Ga solute occupying a host-atom site in the Σ5 (210)/[001] symmetric tilt GB of fcc Al, 32-site bicrystal, 4.0 Å wide at its narrowest, GBs every 15 Å, one Ga atom per 0.18 nm² of GB, strained along the GB normal at 0 K with lateral lattice constants fixed, ε = 0 at the pristine bicrystal length, positive = tensile
functional: RPBE
remark: not fully relaxed
normal stress σ at a strain of 15%: 3.2 GPa

bare monoclinic-phase HfO2 (001) substrate, surface Hf atom (bonded to 6 O, and to F of the adsorbate; 1.1 Å below the adsorbate-free surface's top heavy atom; Hf-O 1.92 to 2.62 Å, Hf-adsorbate F 2.31 Å) beside reacted hexafluorobutadiene (split into C4F4 (on Hf and O) and 2 × F (on Hf)), at a coverage of 0.95/nm²
functional: r2SCAN ΔSCF on r2SCAN+rVV10 geometries
remark: its lab check passed, but had no case like this; the surface is metastable, as it has a lower form; other products may be lower; less sure for a transition metal in a compound
Hf 4f7/2 binding energy shift relative to the substrate peak: 0.19 eV
initial-state contribution to the Hf 4f7/2 core-level shift relative to the substrate peak: 0.00 eV
screening component of the substrate-referenced hafnium 4f7/2 binding-energy shift: 0.19 eV

gaseous Zn(dmp)2, name: bis(3-dimethylaminopropyl)zinc
functional: binary-encounter-Bethe (BEB) theory on Hartree-Fock orbitals with an ωB97M-V threshold
remark: not checked against measurements
total electron ionization cross section at 50 eV: 31.1 Å²
total electron ionization cross section at 70 eV: 33.3 Å²
total electron ionization cross section at 100 eV: 32.8 Å²
total electron ionization cross section at 200 eV: 26.6 Å²
total electron ionization cross section at 500 eV: 16.0 Å²
total electron ionization cross section at 1000 eV: 9.83 Å²

tetragonal (P42/nmc) HfO2 with Sc on 12.5% of the cation sites and W on 6.25% of the cation sites, stress-free, one quasi-random Hf26Sc4W2O64 cell
functional: DFT (r2SCAN)
remark: not checked against measurements; the tetragonal cell is distorted, and is tetragonal only on average
mean optical dielectric constant: 4.80

conversion of adsorbed (CH3)3CNH2 to adsorbed CH3C(CH2)(CH3)NH2 plus adsorbed hydrogen on Ru(0001) covered beforehand by 1.3 DMPD per nm², 1.59 nm² cell, dmpd: 2,4-dimethylpentadienyl
functional: harmonic transition-state theory on optB88-vdW//rev-vdW-DF2
remark: the same calculation in rev-vdW-DF2 missed its lab check on clean surfaces' barriers; may be too fast, as any rise to the separated fragments isn't counted
log10(k_1/s⁻¹), forward step, T = 200 °C: 5.0
log10(k_1/s⁻¹), forward step, T = 300 °C: 6.3
log10(k_1/s⁻¹), forward step, T = 400 °C: 7.2

antipolar orthorhombic (Pbca) HfO2 with Sc on 3.12% of the cation sites and P on 3.12% of the cation sites, stress-free, one quasi-random Hf30ScPO64 cell
functional: r2SCAN+rVV10
remark: not checked against measurements
shortest edge length of the pseudo-cubic unit cell: 4.988 Å
intermediate pseudocubic lattice parameter: 5.063 Å
longest pseudocubic axis: 5.229 Å

interstitial-type O defect near the boundary of non-crystalline La2O3 on non-crystalline SiO2, 4.8 Å into the amorphous SiO2 from interface 2, bonded to 1 O + 1 Si at charge 0, bonded to 2 Si at charge -2, Fermi level at the VBM of amorphous La2O3, against O2 molecules
functional: hybrid DFT (HSE06)
remark: one site in one model; not checked against measurements
E_form(q = 0): 1.46 eV
E_form(q = -1): 3.19 eV

tetragonal Ti2CN (space group I41/amd), Sn-for-Ti substitution, atomically ordered alloy
functional: DFT (r2SCAN)
net Bader charge of tin: 2.01 e
local magnetic moment on Sn: 0 Bohr magnetons
relaxation volume ΔV_rel: 6.3 Å³
d_min(Sn-C): 2.18 Å
d_min(Sn-N): 2.20 Å

protonolysis reaction Ti(OH)2I2(g) + H2O(g) → Ti(OH)3I(g) + HI(g)
functional: CCSD(T)//ωB97X-D3(BJ)
remark: the same calculation in ωB97M-V missed its lab check on activation energies; its basis overbinds saddles with such heavy atoms, so the barrier is probably too low
enthalpy of the singlet transition state relative to the separated reactants at 298 K: 22.7 kJ/mol

an O vacancy near the interface of Al2O3 on Ge(001), 0.4 Å into the amorphous Al2O3 from interface 1, the upper (001) face of Ge against Al2O3, at a site bonded to 1 Al + 2 Ge
functional: hybrid DFT (HSE06)
remark: one site in one model; a metastable level; includes a wider rearrangement of the stack; the carrier is trapped on other atoms nearby; its rebonding leaves an atom further out short of a bond; this method missed its lab check
unrelaxed charge transition level (-1 → -2, initial-state geometry) with respect to the valence band top of Ge: 0.78 eV
E_rel (q: -1 → -2, after the vertical transition): 0.19 eV
unrelaxed charge transition level (-2 → -1, initial-state geometry) with respect to the valence band top of Ge: 0.42 eV
E_rel (q: -2 → -1, after the vertical transition): 0.17 eV
ΔQ = (Σ m_i ΔR_i²)^½ between charge states -1 and -2: 2.7 amu^½ Å

borosilicate glass with four B to 15 Si (modelled as Si30B8O72), reaction Si-O + NH3 → Si-NH2 + H-O of one molecule with one Si-O bond, lowest found in a search over such bonds
functional: PBE0-D3(BJ) on r2SCAN+rVV10 geometries
remark: barely checked against measurements; the glass is a bond-switching model; probably about 0.2 eV too low, to judge by coupled cluster on molecules
E(TS) − E(free molecule) − E(empty glass): 0.30 eV

hexagonal GaN, complex formed by a Fe-for-Ga substitution and a Ca-for-Ga substitution, charge 0, spin 2, about Cs symmetry, nucleus: Ca with 4 N at 2.21 to 2.28 Å, part of the defect, 3.15 Å from the atom with the most spin
functional: DD-PBE0 on HSE06 geometries
C_Q(⁴³Ca): -1.74 MHz
Voronoi spin population of the atom: -0.002 electrons